First-principles data

When the TaN(111) (B1, Ta-terminated)/Cu(111) (A1) heterojunction (stacking from bottom to top, 9:13 coincidence cell, strain ≤ 1.2%, close-packed rows rotated by 14° from one crystal to the next) is calculated with r2SCAN (remark: an idealized interface), the interlayer spacing (between the lower TaN and the upper Cu) is 2.20 Å, the closest N–Cu contact between the TaN below and the copper above is 3.50 angstrom and the closest Ta–Cu contact between the TaN below and the copper above is 2.48 angstrom.
We ran r2SCAN on the bcc Mo(110) / FeB-type HfSi(010) junction (stacking from bottom to top, 10:2 coincidence cell, strain ≤ 2.8%, close-packed rows rotated by 4° from one crystal to the next) (remark: an idealized interface; a lower structure may exist) and found that its interplanar distance across the Mo/HfSi interface (Mo lower, HfSi upper) is 2.23 angstrom, its shortest Mo–Si bond across the interface of lower Mo and upper HfSi is 2.46 angstrom and its shortest Mo–Hf bond across the interface of lower Mo and upper HfSi is 2.82 angstrom.
We ran r2SCAN on the FCC Rh (111)/B20 CoSi (001) heterostructure (stacking from bottom to top, 15:5 coincidence cell, strain ≤ 1.6%, close-packed rows rotated by 3° from one crystal to the next) (remark: an idealized interface) and found that its interplanar distance across the Rh/CoSi interface (Rh lower, CoSi upper) is 2.30 angstrom, its shortest Rh–Si bond across the interface of lower Rh and upper CoSi is 2.25 angstrom and its shortest Rh–Co bond across the interface of lower Rh and upper CoSi is 2.31 angstrom.
When the hcp Ru(0001) / P-3m1 Pt2Al3(11-20) junction (listed from the bottom up, matched at 12:2 surface cells, strained by up to 2.1%, close-packed rows parallel) is calculated with r2SCAN (remark: an idealized interface), the interplanar distance across the Ru/Pt2Al3 interface (Ru lower, Pt2Al3 upper) is 2.25 angstrom, the shortest Ru–Al bond across the interface of lower Ru and upper Pt2Al3 is 2.54 angstrom and the shortest Ru–Pt bond across the interface of lower Ru and upper Pt2Al3 is 2.68 angstrom.